First-principles data

[ωB97X-D3(BJ)] the gas-phase abstraction Ta(CH3O)5 + O → Ta(CH3O)4(HCHO) + OH: S(TS) − S(separated reactants) at 298 K and 1 bar on the triplet path = -139.6 J/(mol K), ZPE(TS) − ZPE(separated reactants) for the triplet channel = -8.5 kJ mol⁻¹
[ωB97X-D3(BJ)] the gas-phase protolysis SiH3N(CH3)2 + CH3CH2OH → SiH2(N(CH3)2)(OCH2CH3) + H2: Δ‡S at 298 K and 1 bar (singlet PES, referenced to separated reactants) = -176.9 J/(mol K), zero-point energy of the singlet transition state relative to the separated reactants = -3.1 kJ mol⁻¹
[ωB97X-D3(BJ)] gas-phase reaction Ru(C2H5)Cp(CO)2 + Si(OH)3(Si(OH)3) → Ru(Si(OH)3)Cp(CO)2 + Si(OH)3(CH2CH3), second reactant: a molecular model of an oxygen vacancy, which is an Si-Si bond; surface modeled: silica: Δ‡S at 298 K and 1 bar (singlet PES, referenced to separated reactants) = -227.2 J/(mol K), zero-point energy of the singlet transition state relative to the separated reactants = 4.3 kJ mol⁻¹
[ωB97X-D3(BJ)] gas-phase reaction of RhH(PF3)3 with SiH2Cl2 giving the oxidative-addition product RhH(SiH2Cl)Cl(PF3)3: Δ‡S at 298 K and 1 bar (singlet PES, referenced to separated reactants) = -200.2 J/(mol K), zero-point energy of the singlet transition state relative to the separated reactants = 6.0 kJ mol⁻¹
[ωB97X-D3(BJ)] the gas-phase ligand exchange SiHCl(CH3)2 + AlH3 → SiH2ClCH3 + AlH2(CH3): Δ‡S at 298 K and 1 bar (singlet PES, referenced to separated reactants) = -159.7 J/(mol K), zero-point energy of the singlet transition state relative to the separated reactants = 14.5 kJ mol⁻¹
[ωB97X-D3(BJ)] formation of Nb(SiH3NC(CH3)3)(N(CH3)2)3(SiH3) from Nb((CH3)3CN)(N(CH3)2)3 and Si2H6 in the gas phase: Δ‡S at 298 K and 1 bar (singlet PES, referenced to separated reactants) = -208.1 J/(mol K), zero-point energy of the singlet transition state relative to the separated reactants = 12.5 kJ mol⁻¹
[ωB97X-D3(BJ)] the gas-phase abstraction Sn(CH3)4 + O → Sn(CH2)(CH3)3 + OH: S(TS) − S(separated reactants) at 298 K and 1 bar on the triplet path = -100.1 J/(mol K), ZPE(TS) − ZPE(separated reactants) for the triplet channel = -15.7 kJ mol⁻¹
[ωB97X-D3(BJ)] gas-phase protolysis Al(N(CH3)2)3 + CH3SH → Al(N(CH3)2)2(CH3S) + HN(CH3)2: Δ‡S at 298 K and 1 bar (singlet PES, referenced to separated reactants) = -158.0 J/(mol K), zero-point energy of the singlet transition state relative to the separated reactants = -2.8 kJ mol⁻¹
[ωB97X-D3(BJ)] gas-phase abstraction WH2Cp2 + O → WHCp2 + OH: S(TS) − S(separated reactants) at 298 K and 1 bar on the triplet path = -97.3 J/(mol K), ZPE(TS) − ZPE(separated reactants) for the triplet channel = -5.9 kJ mol⁻¹
[ωB97X-D3(BJ) (ωB97X-V for some structures)] the gas-phase ligand exchange WH(O)Cl3 + SiH4 → WH2(O)Cl2 + SiH3Cl: Δ‡S at 298 K and 1 bar (singlet PES, referenced to separated reactants) = -151.6 J/(mol K), zero-point energy of the singlet transition state relative to the separated reactants = 8.0 kJ mol⁻¹
[ωB97X-D3(BJ)] the gas-phase protolysis Co(CH2CHCH2)(CO)3 + HI → CoI(CO)3 + CH3CHCH2: Δ‡S at 298 K and 1 bar (singlet PES, referenced to separated reactants) = -142.4 J/(mol K), zero-point energy of the singlet transition state relative to the separated reactants = -0.1 kJ mol⁻¹
[ωB97X-D3(BJ)] the gas-phase insertion SiCl(CH3)3 + SiHCl → CH3SiHClSiCl(CH3)CH3: Δ‡S at 298 K and 1 bar (singlet PES, referenced to separated reactants) = -174.1 J/(mol K), zero-point energy of the singlet transition state relative to the separated reactants = 8.1 kJ mol⁻¹
[ωB97X-D3(BJ)] reaction of GeH3I with HI to form GeH2I2 and H2 in the gas phase: Δ‡S at 298 K and 1 bar (singlet PES, referenced to separated reactants) = -131.3 J/(mol K), zero-point energy of the singlet transition state relative to the separated reactants = 3.3 kJ mol⁻¹
[ωB97X-D3(BJ)] gas-phase oxygen transfer NbCp(CO)3 + N2O → NbOCp(CO)3 + N2: Δ‡S at 298 K and 1 bar (singlet PES, referenced to separated reactants) = -148.7 J/(mol K), zero-point energy of the singlet transition state relative to the separated reactants = -5.7 kJ mol⁻¹
[ωB97X-D3(BJ)] reaction of Ta(CH3)3Cl2 with CH3OH to form Ta(CH3O)(CH3)3Cl and HCl in the gas phase: Δ‡S at 298 K and 1 bar (singlet PES, referenced to separated reactants) = -160.8 J/(mol K), zero-point energy of the singlet transition state relative to the separated reactants = -6.2 kJ mol⁻¹
[ωB97X-D3(BJ)] the gas-phase ligand exchange MoO2(acac)2 + SiH2I2 → MoO2(acac)I + SiH2IOC(CH3)(CHC(CH3)(O)), acac: acetylacetonate: Δ‡S at 298 K and 1 bar (singlet PES, referenced to separated reactants) = -209.2 J/(mol K), zero-point energy of the singlet transition state relative to the separated reactants = 6.0 kJ mol⁻¹